First-principles data

Q: What does harmonic transition-state theory on optB88-vdW//rev-vdW-DF2 give for dissociation of adsorbed CCCC into 2 adsorbed C2 on the Si-terminated TaSi2(10-12) surface (remark: the same calculation in rev-vdW-DF2 missed its lab check on barriers)?
A: The log10 of the forward rate constant in s⁻¹ (200 °C) is -0.9, the log10 of the forward rate constant in s⁻¹ (300 °C) is 1.7, the log10 of the forward rate constant in s⁻¹ (400 °C) is 3.5 and the log10 of the backward rate constant in s⁻¹ (300 °C, per site at unit coverages) is 8.6.

Task: estimate the harmonic transition-state theory on optB88-vdW//rev-vdW-DF2 result for the formation of EtCp_ads and H_ads from EtCpH_ads on the Mo(110) slab (EtCpH: 1-ethylcyclopentadiene) (remark: the same calculation in rev-vdW-DF2 missed its lab check on barriers).
Answer: log10 of the forward rate constant in s⁻¹ (200 °C) 11.0, log10 of the forward rate constant in s⁻¹ (300 °C) 11.4, log10 of the forward rate constant in s⁻¹ (400 °C) 11.6, log10 of the backward rate constant in s⁻¹ (300 °C, per site at unit coverages) 4.0 and log10 of the reaction probability per collision from the gas (300 °C) 0.0

Q: What does harmonic transition-state theory on rev-vdW-DF2 give for cyclo[CCHCH2CHCHCHCHCH]_ads → cyclo[CCCH2CHCHCHCHCH]_ads + H_ads at the copper (111) surface (remark: this method missed its lab check on barriers)?
A: The log10 of the forward rate constant in s⁻¹ (200 °C) is 3.4, the log10 of the forward rate constant in s⁻¹ (300 °C) is 5.2, the log10 of the forward rate constant in s⁻¹ (400 °C) is 6.5 and the log10 of the backward rate constant in s⁻¹ (300 °C, per site at unit coverages) is 6.4.

Q: What does harmonic transition-state theory on rev-vdW-DF2 give for the reaction Al(Me-amd)Cl* → Al(Me-amd)* + Cl* on Al-terminated RuAl(100) (Me-amd: N,N'-dimethylacetamidinate) (remark: this method missed its lab check on barriers)?
A: The log10 of the forward rate constant in s⁻¹ (200 °C) is 8.6, the log10 of the forward rate constant in s⁻¹ (300 °C) is 9.5, the log10 of the forward rate constant in s⁻¹ (400 °C) is 10.1 and the log10 of the backward rate constant in s⁻¹ (300 °C, per site at unit coverages) is 10.7.

Task: estimate the harmonic transition-state theory on RPBE//rev-vdW-DF2 result for the reaction Ir(Me-amd)* + H* → Ir* + HMe-amd* on Al/Ir-terminated IrAl(110) (HMe-amd: N,N'-dimethylacetamidine, Me-amd: N,N'-dimethylacetamidinate).
Answer: log10 of the forward rate constant in s⁻¹ (200 °C, per site at unit coverages) -6.7, log10 of the forward rate constant in s⁻¹ (300 °C, per site at unit coverages) -3.7, log10 of the forward rate constant in s⁻¹ (400 °C, per site at unit coverages) -1.5 and log10 of the backward rate constant in s⁻¹ (300 °C, per site at unit coverages) 12.4

Q: What does harmonic transition-state theory on r2SCAN+rVV10//rev-vdW-DF2 give for the reaction Ru(tmm)(CO)3* + O* → Ru(CH2C(CH)CH2)(CO)3* + OH* on Ru(0001) precovered with 5.0 O per nm² (1.59 nm² cell, tmm: trimethylenemethane) (remark: the same calculation in rev-vdW-DF2 missed its lab check on clean surfaces' barriers; may be too fast, as any rise to the separated fragments isn't counted)?
A: The log10 of the forward rate constant in s⁻¹ (200 °C, per site at unit coverages) is -2.8, the log10 of the forward rate constant in s⁻¹ (300 °C, per site at unit coverages) is -0.1 and the log10 of the forward rate constant in s⁻¹ (400 °C, per site at unit coverages) is 1.8.

Q: What does harmonic transition-state theory on rev-vdW-DF2 give for the reaction Al(N(CH3)2)2I* → Al(N(CH3)2)I* + N(CH3)2* on Al/Sc-terminated Al3Sc(111) (remark: this method missed its lab check on barriers)?
A: The log10 of the forward rate constant in s⁻¹ (200 °C) is 6.7, the log10 of the forward rate constant in s⁻¹ (300 °C) is 7.8, the log10 of the forward rate constant in s⁻¹ (400 °C) is 8.6, the log10 of the backward rate constant in s⁻¹ (300 °C, per site at unit coverages) is 7.4 and the log10 of the reaction probability per collision from the gas (300 °C) is 0.0.

Q: What does harmonic transition-state theory on optB88-vdW//rev-vdW-DF2 give for cyclo[CH2CH2CH2CH2CH2]_ads → cyclo[CH2CH2CH2CH2CH]_ads + H_ads at the nickel (111) surface (remark: the same calculation in rev-vdW-DF2 missed its lab check on barriers)?
A: The log10 of the forward rate constant in s⁻¹ (200 °C) is 4.8, the log10 of the forward rate constant in s⁻¹ (300 °C) is 6.1, the log10 of the forward rate constant in s⁻¹ (400 °C) is 7.0, the log10 of the backward rate constant in s⁻¹ (300 °C, per site at unit coverages) is 9.4 and the log10 of the reaction probability per collision from the gas (300 °C) is -4.3.